When MgSiF6 (R-3, #148) is calculated with r2SCAN, the calculated Eg is 8.9 eV.
We ran r2SCAN on Sc4CO (Imma) and found that its calculated Eg is 0.0 eV.